DFT results

orthorhombic Tl2O2ClBr (space group Pmm2), freestanding sheet, 2 layers by rVV10 -> cleavage energy Ecl 0.3 J m⁻²
monoclinic Nb4GeSe8 (space group C2/m), freestanding sheet, 2 layers by r2SCAN+rVV10 -> cleavage energy Ecl 0.5 J m⁻²
WSnS4 (space group Cm), sheet, 2 layers by rVV10 -> cleavage energy Ecl 0.4 J m⁻²
monoclinic WNbS3Se (space group Pm), freestanding sheet, 1 layer by optB88-vdW -> cleavage energy Ecl 0.5 J m⁻²
SiSSe (space group P21/c), sheet, 2 layers by r2SCAN+D3(BJ) -> cleavage energy Ecl 0.2 J m⁻²
orthorhombic SnPb5Se6 (space group Amm2), freestanding sheet, 1 layer by r2SCAN+rVV10 -> cleavage energy Ecl 0.5 J m⁻²
orthorhombic ScSCl (space group Pmmn), freestanding sheet, 3 layers by r2SCAN+D3(BJ) -> cleavage energy Ecl 0.3 J m⁻²
Janus SnSSe (space group P3m1), sheet, 1 layer by r2SCAN+D3(BJ) -> cleavage energy Ecl 0.3 J m⁻²